Computed values

Compound, Space group, System, Method, Remark, Result
intermetallic Pt3Al, P4/mbm, "Sc substituting for Pt (ScPt) (site 3 of 3), substitution level 1/24", r2SCAN, -, density of states within about 0.4 eV of the Fermi level 0.417 states/eV per atom
intermetallic Y2PdAg, Fm-3m, "Pb substituting for Ag (PbAg), 25% Pb-doped", LDA, -, density of states within about 0.4 eV of the Fermi level 0.756 states/eV per atom
ZrPo, P63/mmc, "(10-10) surface, 16.3 Å film", BLYP, -, work function 3.15 eV
intermetallic Co2Ni, I4/mmm, -, AM05, -, magnetic moment 1.27 μB/atom
intermetallic Zr2TiAl3 (10-10), P63/mmc, d_slab = 4.7 Å, BEEF-vdW, -, density of states within about 0.2 eV of the Fermi level 1.256 states/eV per atom
intermetallic MgMnRhPt, F-43m, -, MACE-MPA-0 (machine-learned potential), without LO-TO splitting, highest zone-center phonon 313 cm-1
intermetallic NiCu3, P4/mmm, "Mn substituting for Cu (MnCu) (next to 8 Cu and 4 Ni), substitution level 1/24", PBEsol, -, substitution energy 0.05 eV
intermetallic Ta3Nb2Au (110), P4/mmm, d_slab = 9.4 Å, HSE06, -, density of states within about 0.2 eV of the Fermi level 0.886 states/eV per atom
intermetallic SrIrIn2 (001), Cmcm, d_slab = 8.0 Å, HSE06, -, calculated band gap 0.00 eV
intermetallic Nb8TaIr23, P4/mmm, -, r2SCAN+SOC, -, density of states within about 0.4 eV of the Fermi level 0.437 states/eV per atom
Zr4CrZn3, P4/mmm, "(110) surface, 4.6 Å film", PBEsol, -, calculated band gap 0.00 eV
AsNb4P7Ta4, Cm, -, PBEsol, -, density of states within about 0.4 eV of the Fermi level 0.208 states/eV per atom
ilmenite-type calcium tin oxide, -, "Pt substituting for Ca (PtCa), substitution level 1/6", r2SCAN+D3(BJ), -, net spin moment of the cell 2 μB; largest spin moment on one atom 1.327 μB
monoclinic NbTe2, C2/m, -, optB88-vdW, -, density of states within about 0.4 eV of the Fermi level 0.474 states/eV per atom
IrCo14Ni, P4/mmm, "neutral Ir-on-Co antisite (site 2 of 5), 32-atom cell, from the pure elements", PBEsol, -, formation energy 0.31 eV
intermetallic Eu2ZnCu3Ga4, Cm, -, HSE06, doubtful: it includes the strain energy of another functional's geometry, energy of mixing from EuCu2Ga2 and EuZn2Ga2 in the P4/nmm structure -0.908 meV/atom
antifluorite dipotassium polonide (111), -, d_slab = 14.3 Å, r2SCAN+D4, -, ionization potential 3.64 eV
intermetallic YPt3Ni2, P6/mmm, "neutral Ni vacancy (VNi), calculated in a cell of 36 atoms", PBEsol, -, density of states within about 0.4 eV of the Fermi level 0.875 states/eV per atom
AlGeScSe, I-4m2, -, r2SCAN, -, formation energy -0.72 eV/atom
intermetallic LaIrNi2 (11-20), R3m, d_slab = 4.2 Å, rMS-RPBEl, -, calculated band gap 0.00 eV
intermetallic BaPd2Ga, R-3m, -, PBEsol, -, lowest optical phonon at the zone centre (negative if imaginary) 56.33 cm⁻¹
hafnium tantalum niobium carbide HfTa2NbC4, Pmm2, -, HSE12, -, density of states within about 0.4 eV of the Fermi level 0.253 states/eV per atom
BaSr2Zn, P4mm, -, SCAN+rVV10, doubtful, mean Fermi velocity 2.954 10⁵ m/s
Sc3Cu2Ga3, Cmcm, "Sn substituting for Ga (10-fold site), 1 in 18", r2SCAN+SOC, -, density of states within about 0.4 eV of the Fermi level 0.557 states/eV per atom
palladium indium sulfide Pd2InS3, P-3m1, "Pb substituting for In (PbIn), substitution level 1/6", r2SCAN, -, substitution energy 0.36 eV
Zr2NbAg, -, "(110) film, about 7 Å thick, with Au for the outermost Ag", PBEsol, -, density of states within about 0.2 eV of the Fermi level 1.438 states/eV per atom
C4SiTa2Ti (11-20), P3m1, d_slab = 8.2 Å, r2SCAN, -, mean distance to the nearest neighbour 1.947 Å; distance between the film's outermost nuclei 6.825 Å; shortest distance between two atoms 1.793 Å
lead tin selenide Pb5Sn2Se7, P-1, "neutral Se vacancy (VSe) (next to 5 Pb and 1 Sn), 28-atom supercell, elemental reference states", HSE06, doubtful: it includes the strain energy of another functional's geometry, formation energy 2.17 eV
SrNi4In2, I4/mcm, "Sn substituting for In, 1 in 8", r2SCAN, -, lattice constant a 7.865 Å; lattice constant c 7.827 Å; mean distance from the doped site to its 8 nearest neighbours 2.640 Å; change in volume per atom -0.447 %
HgSSeTe2Zn3, Fmm2, -, Stillinger-Weber (force field), -, volume 26.0 Å³/atom
titanium tantalum silicide Ti5Ta5Si6, Amm2, -, SCAN+rVV10, -, density of states within about 0.4 eV of the Fermi level 0.668 states/eV per atom
tantalum niobium vanadium nitride Ta2Nb3V2N7, P3m1, "P substituting for N (P_N) (site 1 of 7), 4.76% P-doped", TM, -, calculated gap between filled and empty levels 0.000 eV